Computed values

At the r²SCAN level, an In atom (bonded to 6 O; 2.95 Å from the defect) at interstitial H (charge +1; as a hydroxyl; nearest metals Zn at 2.4 Å, Zn at 2.4 Å, Zn at 2.6 Å, In at 2.6 Å and In at 2.9 Å) in amorphous In-Zn oxide (In:Zn = 1:3) (remark: such values missed their lab check, which had only other elements; a learned potential made the glass) shows an indium-115 quadrupolar coupling C_Q of 289 MHz and a quadrupolar asymmetry parameter ηQ of 0.51.

At the LAK on r2SCAN geometries level, an In atom (bonded to 6 O; 3.49 Å from the defect) at an O vacancy holding one H (charge +1; as H on metal; the missing O was bonded to 1 In and 2 Ga; nearest metals Ga at 1.8 Å, Ga at 2.0 Å, In at 2.6 Å, In at 3.3 Å and In at 3.3 Å) in amorphous In-Ga oxide (In:Ga = 2:1) (remark: such values missed their lab check, which had only other elements; a learned potential made the glass) shows an indium-115 quadrupolar coupling C_Q of 254 MHz.